Calculated properties

HfTaN (P4/nmm); r2SCAN; plasma frequency: 5.16 eV; RMS Fermi velocity: 5.79 ×10⁵ m/s; ρ_0λ product: 11.5 ×10⁻¹⁶ Ω m²; minimum plasma energy ħω_p: 5.12 eV; highest plasma frequency ω_p in any direction: 5.19 eV; ρ_0λ along the best axis: 10.2 ×10⁻¹⁶ Ω m²
Co2FeSi (Fm-3m, cubic); r2SCAN; plasma frequency: 6.30 eV; RMS Fermi velocity: 9.98 ×10⁵ m/s; ρ_0λ product: 13.0 ×10⁻¹⁶ Ω m²; transport spin polarization: 98 %
trogtalite (cobalt diselenide); r2SCAN; plasma frequency: 2.51 eV; RMS Fermi velocity: 3.94 ×10⁵ m/s; ρ_0λ product: 33.6 ×10⁻¹⁶ Ω m²; transport spin polarization: 100 %
Cu2AgZn (Cmcm, orthorhombic); r2SCAN; plasma frequency: 8.01 eV; RMS Fermi velocity: 11.3 ×10⁵ m/s; ρ_0λ product: 9.06 ×10⁻¹⁶ Ω m²; minimum plasma energy ħω_p: 7.20 eV; highest plasma frequency ω_p in any direction: 9.14 eV; ρ_0λ along the best axis: 7.13 ×10⁻¹⁶ Ω m²
Y2Ni4GeSb3 (P-4m2, tetragonal); r2SCAN; plasma frequency: 3.93 eV; RMS Fermi velocity: 4.70 ×10⁵ m/s; ρ_0λ product: 16.2 ×10⁻¹⁶ Ω m²; minimum plasma energy ħω_p: 3.00 eV; highest plasma frequency ω_p in any direction: 4.32 eV; ρ_0λ along the best axis: 13.6 ×10⁻¹⁶ Ω m²
La6CO2N2 (C2/m); r2SCAN; plasma frequency: 3.55 eV; RMS Fermi velocity: 5.12 ×10⁵ m/s; ρ_0λ product: 20.6 ×10⁻¹⁶ Ω m²; minimum plasma energy ħω_p: 3.17 eV; highest plasma frequency ω_p in any direction: 3.77 eV; ρ_0λ along the best axis: 18.8 ×10⁻¹⁶ Ω m²
V4C3 (R-3m); r2SCAN; plasma frequency: 3.20 eV; RMS Fermi velocity: 3.07 ×10⁵ m/s; ρ_0λ product: 15.6 ×10⁻¹⁶ Ω m²; minimum plasma energy ħω_p: 2.33 eV; highest plasma frequency ω_p in any direction: 3.56 eV; ρ_0λ along the best axis: 13.1 ×10⁻¹⁶ Ω m²
BaAgIn2Ge (I4mm, tetragonal); r2SCAN; plasma frequency: 3.66 eV; RMS Fermi velocity: 7.72 ×10⁵ m/s; ρ_0λ product: 31.3 ×10⁻¹⁶ Ω m²; minimum plasma energy ħω_p: 1.72 eV; highest plasma frequency ω_p in any direction: 4.32 eV; ρ_0λ along the best axis: 22.9 ×10⁻¹⁶ Ω m²
Ca3Ga4Ge6 (C2/m, monoclinic); r2SCAN; plasma frequency: 1.64 eV; RMS Fermi velocity: 5.04 ×10⁵ m/s; ρ_0λ product: 100 ×10⁻¹⁶ Ω m²; minimum plasma energy ħω_p: 0.61 eV; highest plasma frequency ω_p in any direction: 2.55 eV; ρ_0λ along the best axis: 44.4 ×10⁻¹⁶ Ω m²
SrRh4In2Ge4 (I-42m, tetragonal); r2SCAN; plasma frequency: 1.00 eV; RMS Fermi velocity: 2.19 ×10⁵ m/s; ρ_0λ product: 124 ×10⁻¹⁶ Ω m²; minimum plasma energy ħω_p: 0.94 eV; highest plasma frequency ω_p in any direction: 1.12 eV; ρ_0λ along the best axis: 120 ×10⁻¹⁶ Ω m²
La3Zn4Ge2 (C2/m, monoclinic); r2SCAN; plasma frequency: 2.19 eV; RMS Fermi velocity: 3.32 ×10⁵ m/s; ρ_0λ product: 36.0 ×10⁻¹⁶ Ω m²; minimum plasma energy ħω_p: 1.66 eV; highest plasma frequency ω_p in any direction: 2.70 eV; ρ_0λ along the best axis: 24.1 ×10⁻¹⁶ Ω m²
Hf2ZrIrN (Cmcm, orthorhombic); r2SCAN; plasma frequency: 3.19 eV; RMS Fermi velocity: 3.88 ×10⁵ m/s; ρ_0λ product: 19.7 ×10⁻¹⁶ Ω m²; minimum plasma energy ħω_p: 2.48 eV; highest plasma frequency ω_p in any direction: 3.83 eV; ρ_0λ along the best axis: 14.1 ×10⁻¹⁶ Ω m²
La2GaGe6 (C2/m, monoclinic); r2SCAN; plasma frequency: 3.06 eV; RMS Fermi velocity: 5.56 ×10⁵ m/s; ρ_0λ product: 31.1 ×10⁻¹⁶ Ω m²; minimum plasma energy ħω_p: 1.96 eV; highest plasma frequency ω_p in any direction: 3.88 eV; ρ_0λ along the best axis: 20.2 ×10⁻¹⁶ Ω m²
ScZr3Fe (Pnma); r2SCAN; plasma frequency: 1.85 eV; RMS Fermi velocity: 1.79 ×10⁵ m/s; ρ_0λ product: 29.1 ×10⁻¹⁶ Ω m²; minimum plasma energy ħω_p: 1.37 eV; highest plasma frequency ω_p in any direction: 2.50 eV; ρ_0λ along the best axis: 18.2 ×10⁻¹⁶ Ω m²
Sr2Rh (Fm-3m, cubic); r2SCAN; plasma frequency: 3.29 eV; RMS Fermi velocity: 3.41 ×10⁵ m/s; ρ_0λ product: 16.8 ×10⁻¹⁶ Ω m²
SrNiGe (Pnma, orthorhombic); r2SCAN; plasma frequency: 2.50 eV; RMS Fermi velocity: 3.17 ×10⁵ m/s; ρ_0λ product: 26.1 ×10⁻¹⁶ Ω m²; minimum plasma energy ħω_p: 1.64 eV; highest plasma frequency ω_p in any direction: 3.02 eV; ρ_0λ along the best axis: 19.3 ×10⁻¹⁶ Ω m²
YFe2SiP (I4mm, tetragonal); r2SCAN; plasma frequency: 2.33 eV; RMS Fermi velocity: 2.41 ×10⁵ m/s; ρ_0λ product: 24.4 ×10⁻¹⁶ Ω m²; minimum plasma energy ħω_p: 1.96 eV; highest plasma frequency ω_p in any direction: 2.93 eV; ρ_0λ along the best axis: 17.0 ×10⁻¹⁶ Ω m²
ZnGa8 (I4/mmm, tetragonal); r2SCAN; plasma frequency: 10.45 eV; RMS Fermi velocity: 14.8 ×10⁵ m/s; ρ_0λ product: 7.07 ×10⁻¹⁶ Ω m²; minimum plasma energy ħω_p: 10.44 eV; highest plasma frequency ω_p in any direction: 10.45 eV; ρ_0λ along the best axis: 7.06 ×10⁻¹⁶ Ω m²
Ba2Ga3Al (Cm, monoclinic); r2SCAN; plasma frequency: 2.11 eV; RMS Fermi velocity: 5.53 ×10⁵ m/s; ρ_0λ product: 65.9 ×10⁻¹⁶ Ω m²; minimum plasma energy ħω_p: 1.57 eV; highest plasma frequency ω_p in any direction: 2.57 eV; ρ_0λ along the best axis: 47.6 ×10⁻¹⁶ Ω m²
Sc3Ni4Ge4 (Immm, orthorhombic); r2SCAN; plasma frequency: 2.61 eV; RMS Fermi velocity: 2.97 ×10⁵ m/s; ρ_0λ product: 23.7 ×10⁻¹⁶ Ω m²; minimum plasma energy ħω_p: 2.01 eV; highest plasma frequency ω_p in any direction: 3.22 eV; ρ_0λ along the best axis: 17.7 ×10⁻¹⁶ Ω m²
SrIr2In2 (P21/m, monoclinic); r2SCAN; plasma frequency: 3.43 eV; RMS Fermi velocity: 4.61 ×10⁵ m/s; ρ_0λ product: 20.3 ×10⁻¹⁶ Ω m²; minimum plasma energy ħω_p: 2.49 eV; highest plasma frequency ω_p in any direction: 4.39 eV; ρ_0λ along the best axis: 12.6 ×10⁻¹⁶ Ω m²
Au2MnAl (P4/mmm, tetragonal); r2SCAN; plasma frequency: 5.91 eV; RMS Fermi velocity: 8.88 ×10⁵ m/s; ρ_0λ product: 13.0 ×10⁻¹⁶ Ω m²; minimum plasma energy ħω_p: 5.87 eV; highest plasma frequency ω_p in any direction: 5.98 eV; ρ_0λ along the best axis: 13.0 ×10⁻¹⁶ Ω m²
Ca2Pd2Pt (Immm, orthorhombic); r2SCAN; plasma frequency: 3.27 eV; RMS Fermi velocity: 5.67 ×10⁵ m/s; ρ_0λ product: 28.2 ×10⁻¹⁶ Ω m²; minimum plasma energy ħω_p: 2.75 eV; highest plasma frequency ω_p in any direction: 3.71 eV; ρ_0λ along the best axis: 22.0 ×10⁻¹⁶ Ω m²
Sc6Ni16Ga7 (Fm-3m); r2SCAN; plasma frequency: 3.00 eV; RMS Fermi velocity: 2.47 ×10⁵ m/s; ρ_0λ product: 15.1 ×10⁻¹⁶ Ω m²